Simulation summary

At the optB86b-vdW level, the (110) surface of cubic V2MoMn in Fm-3m (slab thickness = 10.4 Å) shows a density of states within about 0.2 eV of the Fermi level of 0.931 states/eV per atom.
At the WC level, Bi substituting for Sn (site 6 of 7) in Sn7Ge2Si5 in Imm2 (1 in 14) (remark: doubtful: it includes the strain energy of another functional's geometry) shows a substitution energy of 0.8 eV.